First-principles data

crystal, symmetry, case, theory, remark, result
monoclinic HfO2, P21/c, "Si_O defect, Wyckoff position 4e, coordinated by 3 Hf and 1 O at 2.19 Å on average, chemical potentials chosen to minimize the formation energy, μ_Si = 0 eV and μ_O = -4.85 eV referenced to the elements", r²SCAN with HSE06 band edges, not checked against measurements, formation energy in the -3 charge state with the Fermi level at the valence band maximum 20.19 eV; formation energy in the -4 charge state with the Fermi level at the valence band maximum 25.65 eV
2H-MoS2, P63/mmc, "Ta_Mo defect, under the most favourable growth conditions for the dopant, Δμ_Ta = -3.19 eV and Δμ_Mo = -2.54 eV relative to the elemental phases", r²SCAN+rVV10 with HSE06 band edges, not checked against measurements, formation energy in the -1 charge state with the Fermi level at the valence band maximum 0.25 eV; formation energy ΔEf with the Fermi level at the center of the bandgap -0.49 eV
cubic SrTiO3, -, "Si_Ti defect, under the most favourable growth conditions for the dopant, Δμ_Si = -0.34 eV and Δμ_Ti = -1.28 eV relative to the elemental phases", r²SCAN with HSE06 band edges + a polaron self-interaction correction, not checked against measurements, formation energy in the +1 charge state with the Fermi level at the valence band maximum 0.48 eV
zinc-blende GaP, F-43m, "As_i defect, at the chemical-potential limit giving the lowest formation energy, Δμ(As) = 0 eV (elemental reference)", r²SCAN with HSE06 band edges, a lower state may be missing; not checked against measurements, formation energy in the 0 charge state with the Fermi level at the valence band maximum 4.34 eV; formation energy in the -1 charge state with the Fermi level at the valence band maximum 5.69 eV; formation energy in the -2 charge state with the Fermi level at the valence band maximum 8.47 eV; formation energy in the -3 charge state with the Fermi level at the valence band maximum 10.18 eV; formation energy ΔEf with the Fermi level at the center of the bandgap 4.34 eV
romarchite (SnO), -, "Co_Sn defect, under the most favourable growth conditions for the dopant, Δμ_Co = 0 eV and Δμ_Sn = 0 eV relative to the elemental phases", r²SCAN+rVV10 with HSE06 band edges, an unsure finite-size correction; not checked against measurements, formation energy in the 0 charge state with the Fermi level at the valence band maximum 1.30 eV; formation energy in the -1 charge state with the Fermi level at the valence band maximum 2.09 eV; formation energy ΔEf with the Fermi level at the center of the bandgap 1.30 eV
2H-WSe2, P63/mmc, "Zr_W defect, under the most favourable growth conditions for the dopant, Δμ_Zr = -2.88 eV and Δμ_W = 0 eV relative to the elemental phases", r²SCAN+rVV10 with HSE06 band edges, a lower state may be missing; the defect may not keep this charge in a larger cell; not checked against measurements, formation energy in the +1 charge state with the Fermi level at the valence band maximum 1.88 eV
h-BN, P63/mmc, "Ru_B defect, under the most favourable growth conditions for the dopant, Δμ_Ru = 0 eV and Δμ_B = -1.77 eV relative to the elemental phases", r²SCAN+rVV10 with HSE06 band edges, not converged with the cell's size; an unsure finite-size correction; not checked against measurements, formation energy in the +2 charge state with the Fermi level at the valence band maximum 3.77 eV; formation energy in the -3 charge state with the Fermi level at the valence band maximum 19.84 eV
alpha-GeTe, R3m, "Cu on Ge's site, in the growth that favours it most, with chemical potentials relative to the elements of -0.2 eV for Cu and 0 eV for Ge", r²SCAN+rVV10 with HSE06 band edges + a hydrogenic model with r²SCAN's band mass, not checked against measurements, formation energy in the 0 charge state with the Fermi level at the valence band maximum 0.47 eV
In3AlAs4, P-43m, "Sn_As defect, ordered alloy, at the chemical-potential limit that minimizes the defect formation energy, μ_Sn = 0 eV and μ_As = -0.72 eV referenced to the elements", r²SCAN+rVV10 with HSE06 band edges, not checked against measurements, formation energy in the +1 charge state with the Fermi level at the valence band maximum 1.13 eV; formation energy in the 0 charge state with the Fermi level at the valence band maximum 1.25 eV; formation energy in the -1 charge state with the Fermi level at the valence band maximum 1.79 eV; formation energy ΔEf with the Fermi level at the center of the bandgap 1.25 eV
anatase TiO2, -, "B_Ti defect, under the most favourable growth conditions for the dopant, Δμ_B = -4.7 eV and Δμ_Ti = -7.8 eV relative to the elemental phases", r²SCAN with HSE06 band edges, not checked against measurements, formation energy in the +3 charge state with the Fermi level at the valence band maximum -0.87 eV; formation energy in the +2 charge state with the Fermi level at the valence band maximum 0.11 eV; formation energy in the -1 charge state with the Fermi level at the valence band maximum 4.07 eV; formation energy ΔEf with the Fermi level at the center of the bandgap 2.26 eV
CuAu-ordered GaAlAs2, -, "Cd_Al defect, ordered alloy, at the chemical-potential limit that minimizes the defect formation energy, μ_Cd = -0.23 eV and μ_Al = -1.15 eV referenced to the elements", r²SCAN with HSE06 band edges, not checked against measurements, formation energy in the 0 charge state with the Fermi level at the valence band maximum 1.11 eV; formation energy in the -1 charge state with the Fermi level at the valence band maximum 1.22 eV; formation energy ΔEf with the Fermi level at the center of the bandgap 0.30 eV
zinc-blende ZnSe, -, "Sb_Zn defect, under the most favourable growth conditions for the dopant, Δμ_Sb = 0 eV and Δμ_Zn = -1.23 eV relative to the elemental phases", r²SCAN with HSE06 band edges, the defect may not keep this charge in a larger cell; not checked against measurements, formation energy in the -2 charge state with the Fermi level at the valence band maximum 7.36 eV